Calculated properties

| compound | symmetry | case | theory | remark | surface energy σ [J/m²] |
|---|---|---|---|---|---|
| MgHgZnS3 | Imm2 | (010) surface, 8.0 Å film | r2SCAN meta-GGA | - | 0.46 |
| Sr$_3$RhIn$_3$Sn$_2$ (10$\bar{1}$0) | P$\bar{6}$2m, hexagonal | 6.7 Å film | HSE06 hybrid DFT | doubtful: it includes the strain energy of another functional's geometry | 0.76 |
| CuSbSe (010) | Pnma, orthorhombic | 6.1 Å film | r2SCAN meta-GGA | - | 0.36 |
| tetragonal germanium phosphide (110) | I4mm, tetragonal | 10.0 Å film | DFT-LDA | doubtful: it includes the strain energy of another functional's geometry | 0.72 |
| Co$_3$Pd (100) | I4/mmm, tetragonal | 7.2 Å film | DFT-LDA | doubtful: it includes the strain energy of another functional's geometry | 2.78 |
| MgCdSTe (11$\bar{2}$0) | R3m, rhombohedral | 4.3 Å film | N12 | doubtful: it includes the strain energy of another functional's geometry | 0.17 |
| V7Sn | I4/mmm | (100) surface, 10.6 Å film | r2SCAN meta-GGA | - | 2.41 |
| Sc$_5$SeS$_5$ (100) | C2/m, monoclinic | 16.4 Å film | HISS | doubtful: it includes the strain energy of another functional's geometry | 1.51 |
| Y$_5$Ag (110) | P4/mmm, tetragonal | 10.0 Å film | HISS | doubtful: it includes the strain energy of another functional's geometry | 0.93 |
| La2CoCuO6 | R-3 | (11-20) surface, 8.2 Å film | r2SCAN meta-GGA | doubtful | 0.98 |
| Ti$_2$Al (10$\bar{1}$0) | P6$_3$/mmc, hexagonal | 15.6 Å film | r2SCAN meta-GGA | - | 2.40 |
| SrMgAgAl$_2$ (010) | Imm2, orthorhombic | 4.5 Å film | r2SCAN meta-GGA | - | 0.86 |
| FePd$_2$Cu (100) | I4/mmm, tetragonal | 5.8 Å film | PBEsol+SOC | - | 2.06 |
| Pd$_3$Al (101) | I4/mcm, tetragonal | 6.7 Å film | HISS | doubtful: it includes the strain energy of another functional's geometry | 1.42 |
| In$_2$GaAl$_2$As$_5$ (010) | Imm2, orthorhombic | 8.3 Å film | r2SCAN+D4 | - | 0.80 |
| Ti$_2$VSi$_3$ (010) | Amm2, orthorhombic | 9.3 Å film | GGA-PBEsol | - | 2.31 |
| CaPt$_3$Si (100) | I4mm, tetragonal | 8.0 Å film | GGA-PBEsol | - | 1.54 |
| Ti2Pt3Zn | C2/m | (100) surface, 12.3 Å film | GGA-PBEsol | - | 2.09 |
| ScHfN (11$\bar{2}$0) | P3m1, trigonal | 6.4 Å film | optB88-vdW | doubtful: it includes the strain energy of another functional's geometry | 2.03 |
| NiPtBi$_2$ (11$\bar{2}$0) | P$\bar{3}$m1, trigonal | 6.4 Å film | r2SCAN+rVV10 | - | 1.03 |
| Ta7Mo | R-3m | (11-20) surface, 11.5 Å film | PET-OMat-S (machine-learned potential) | - | 2.29 |
| ZrNiAl-type LaPdSn (10$\bar{1}$0) | - | 6.6 Å film | r2SCAN+SOC | - | 1.14 |
| O3-LiMoO$_2$ (10$\bar{1}$0) | - | 6.4 Å film | GGA-PBEsol | - | 2.14 |
| Fr2Na3Br5 | C2/m | (010) surface, 9.3 Å film | r2SCAN+rVV10 | - | 0.28 |
| Ca$_2$LaIr (010) | Pnma, orthorhombic | 4.8 Å film | mBEEF | doubtful: it includes the strain energy of another functional's geometry | 0.55 |
| Sr$_2$PtI (100) | P2$_1$/m, monoclinic | 12.3 Å film | GGA-PBEsol | - | 0.33 |
| Cu$_2$SnP$_2$ (10$\bar{1}$1) | P$\bar{3}$m1, trigonal | 11.8 Å film | HISS | doubtful: it includes the strain energy of another functional's geometry | 0.49 |
| Ta4VGe3 | I4/mcm | (100) surface, 10.0 Å film | HSE06 hybrid DFT | doubtful: it includes the strain energy of another functional's geometry | 2.71 |
| TiPd2Zn3 | P4mm | (110) surface, 9.0 Å film | BEEF-vdW | doubtful: it includes the strain energy of another functional's geometry | 1.07 |
| IrGaAl4 | I41/amd | (010) surface, 10.5 Å film | rev-vdW-DF2 | doubtful: it includes the strain energy of another functional's geometry | 1.45 |
| CsPdBr$_3$ (110) | C2/c, monoclinic | 19.0 Å film | PET-OMAD-S (machine-learned potential) | - | 0.09 |
| GaAlS2Se | Cm | (010) surface, 5.6 Å film | HISS | doubtful: it includes the strain energy of another functional's geometry | 0.51 |